Computed values

| compound | symmetry | functional | DOS at E$_{F}$ [per eV per atom] |
|---|---|---|---|
| Co4NiIr3 | C2/m | DFT-r2SCAN | 0.88 |
| monoclinic LaRhZn$_{11}$ | #12 | DFT-r2SCAN | 0.31 |